| crystal | symmetry | theory | formation energy [eV per atom] |
|---|---|---|---|
| Cu2GaBSe4 | I-4 | r2SCAN meta-GGA | -0.37 |
| NiSnF6 | R-3 | r2SCAN+U | -2.59 |
| hexagonal zirconium(II) oxide | - | r2SCAN meta-GGA | -2.90 |
| Al4V2O9 | P-3c1 | HSE06 hybrid DFT | -3.00 |